DFT results

- diamond cubic Si (Fd-3m), interstitial hydrogen paired with interstitial carbon, charge +1, Cs symmetry, local vibrational mode: the 3rd highest of 7, a bend or wag of H across its bond to C: r2SCAN wave number within the harmonic approximation 986 cm⁻¹, harmonic wavenumber for a supercell of 64 lattice sites with single-k-point sampling 976 cm⁻¹, harmonic wavenumber ν̃ with the defect's carbon-12 atom replaced by carbon-13 982 cm⁻¹
- alpha-quartz SiO2, sulfur substitutional on oxygen paired with a nitrogen substitutional on oxygen, charge +1, C1 symmetry, local vibrational mode: the only one, in a phonon gap: PBEsol at r²SCAN's lattice (remark: its lab check passed, but had no case like this) wave number within the harmonic approximation 927 cm⁻¹